Computed values

crystal  space group  case  method  surface energy γ [J/m²]
RhZr  Cmcm  (001) facet, top layer RhZr, then RhZr  r2SCAN  1.96
beta-MoO4Zn  -  (010) facet, top layer 2 O, then Zn  r2SCAN  0.40
epsilon-OTi  -  (10-10) facet, top layer O, then Ti  r2SCAN  2.21
GeSn3Te4  P4/mmm  (001) facet, top layer half a layer of SnTe, then SnTe and GeTe  r²SCAN+rVV10  0.41
Br5Te4U  P-1  (011) facet, top layer Te, then Te, Te (out of Te2Br), Te, Te, TeBr (out of Te2Br), TeBr, Te and 2 Br  r²SCAN+rVV10  0.20
N2OTi6  P-31m  (10-10) facet, top layer half a layer of Ti2O, then Ti2N  r2SCAN  2.45
B9CsH14  P-1  (100) facet, top layer H (out of BH), then 2 H (out of B2H5), half a layer of H, half a layer of H, B2H3 (out of B2H5), B, B (out of BH) and BH  r2SCAN  0.06
Si4Y5  P21/c  (100) facet, top layer Si, then Y and Y  r2SCAN  1.12